Calculated properties

When orthorhombic MgAg2SnTe3Se (Amm2, orthorhombic) (Cm ordering, 42% unlike pairs) is calculated with PBEsol, the formation energy per atom is -0.29 eV per atom. We ran r²SCAN+rVV10 on trigonal CdBe7S5Se3 (P3m1, trigonal) and found that its formation energy per atom is -1.03 eV per atom. When PbCd4S5 (I4/mmm) is calculated with PET-OMat-S (machine-learned potential), the formation energy per atom is -0.49 eV per atom. We ran PBEsol on tetragonal Y4O3 (I4/mmm, tetragonal) and found that its formation energy per atom is -2.55 eV per atom. We ran PET-MAD-S 1.6 (machine-learned potential) on hexagonal Zr4TlCdC2 (P-6m2, hexagonal) and found that its formation energy per atom is -0.72 eV per atom. When tetragonal In2CoNi9 (P4/mmm, tetragonal) is calculated with r2SCAN, the formation energy per atom is -0.03 eV per atom. When cubic La6YSe8 (Fm-3m, cubic) is calculated with MS-PBEl, the formation energy per atom is -2.03 eV per atom. When monoclinic ordered GeS0.25Se0.25Te0.5 (C2/m, monoclinic) is calculated with vdW-DF2, the formation energy per atom is -0.22 eV per atom.